Sn3ZrSe8 (space group P-3m1), biaxially strained by -1.5% in the (0001) plane by DFT-LDA => energy relative to the unstrained cell 4.696 meV/atom, mean in-plane stress, positive in tension -2.098 GPa
KCrAs2S7 (space group C2), +2.4% biaxial strain in the (001) plane by SevenNet-0 (machine-learned potential) => energy relative to the unstrained cell 4.041 meV/atom, mean in-plane stress, positive in tension 0.975 GPa
LaYTa2O8 (space group C2), -0.8% biaxial strain in the (100) plane by GGA-PBEsol => energy relative to the unstrained cell 1.549 meV/atom, mean in-plane stress, positive in tension -2.160 GPa
titanium monosilicide (TiSi) (space group Cmmm), biaxially strained by +3% in the (001) plane by GGA-PBE (remark: doubtful) => energy relative to the unstrained cell 14.49 meV/atom